Simulation summary

According to DFT (LDA), a bilayer of PtSSe (S-Pt-Se from the bottom) on H-MoTe2 in AbA AbC stacking (atomic planes listed from the bottom, A/B/C for anions, layers strained to share one in-plane unit cell) (remark: not checked against measurements) has a relative stacking energy (AbA BcA set to zero) of 138.44 meV per unit cell, an interlayer separation measured between the facing planes of atoms of 3.852 Å and an electrostatic potential jump from the vacuum below to the vacuum above of 489.3 mV.